First-principles data

| crystal | symmetry | case | theory | result |
|---|---|---|---|---|
| La2Rh4Si4ON | P4/mmm, #123 | SL with (m, n) = (1, 1) | SevenNet-l3i5 (machine-learned potential) | G_VRH 31.61 GPa; Young's modulus E in the Hill approximation 89.24 GPa; VRH Poisson's ratio 0.412; aggregate compressional wave velocity VP 5.470 km s⁻¹; isotropic aggregate VS 2.119 km s⁻¹; Debye temperature from elastic wave velocities 281.8 K |
| PtGe2 | Fm-3m, #225 | - | PET-OMAD-S (machine-learned potential) | G_VRH 10.15 GPa; Young's modulus E in the Hill approximation 29.65 GPa; elastic constant C11 141.6 GPa; elastic constant C12 117.8 GPa; elastic constant C44 9.11 GPa; highest zone-center phonon frequency of the computed cell 169.7 1/cm |